Cd<sub>5</sub>Mg<sub>7</sub>O<sub>12</sub> in P-3m1, gap: HSE06, wavelength: 589, thickness: 500
functional: r2SCAN with independent particles and HSE06's gap, where absorption reaches 1 per μm
remark: 0.92 eV above the gap
photon energy at which the absorption coefficient reaches 1 μm⁻¹: 2.49 eV

NaHoGe2Te4 in Pbam, gap: HSE06, wavelength: 589, thickness: 500
functional: r2SCAN+rVV10 with independent particles and HSE06's gap, where absorption reaches 1 per μm
photon energy at which the absorption coefficient reaches 1 μm⁻¹: 1.21 eV

H<sub>2</sub>SiCO in Cmc2<sub>1</sub>, gap: G0W0, wavelength: 193, thickness: 500
functional: r2SCAN+rVV10 with independent particles and G0W0's gap, where absorption reaches 1 per μm
remark: 0.49 eV above the gap
photon energy at which the absorption coefficient reaches 1 μm⁻¹: 8.05 eV

VHgAgO<sub>4</sub> in Fdd2, gap: HSE06, wavelength: 355, thickness: 500
functional: r2SCAN with independent particles and HSE06's gap, where absorption reaches 1 per μm
photon energy at which the absorption coefficient reaches 1 μm⁻¹: 2.99 eV

NbZrBa<sub>2</sub>O<sub>6</sub> in P-6m2, gap: HSE06, wavelength: 589, thickness: 500
functional: r2SCAN with independent particles and HSE06's gap, where absorption reaches 1 per μm
remark: by direct transitions alone, 0.58 eV above the indirect gap
photon energy at which the absorption coefficient reaches 1 μm⁻¹: 2.32 eV

MgBe2(PO4)2 in C2/c, gap: HSE06, wavelength: 589, thickness: 500
functional: r2SCAN with independent particles and HSE06's gap, where absorption reaches 1 per μm
remark: by direct transitions alone, 0.60 eV above the indirect gap
photon energy at which the absorption coefficient reaches 1 μm⁻¹: 8.30 eV

CdOHCl in P6<sub>3</sub>mc, gap: G0W0, wavelength: 589, thickness: 500
functional: r2SCAN+rVV10 with independent particles and G0W0's gap, where absorption reaches 1 per μm
remark: 0.46 eV above the gap
photon energy at which the absorption coefficient reaches 1 μm⁻¹: 5.39 eV

In<sub>2</sub>LiK<sub>5</sub>NHS<sub>5</sub> in P1, gap: HSE06, wavelength: 589, thickness: 500
functional: r2SCAN+rVV10 with independent particles and HSE06's gap, where absorption reaches 1 per μm
photon energy at which the absorption coefficient reaches 1 μm⁻¹: 3.45 eV

SnFe<sub>8</sub>Cs<sub>8</sub>Si<sub>15</sub>O<sub>48</sub> in P1, gap: HSE06, wavelength: 589, thickness: 500
functional: r2SCAN+U with independent particles and HSE06's gap, where absorption reaches 1 per μm
photon energy at which the absorption coefficient reaches 1 μm⁻¹: 4.84 eV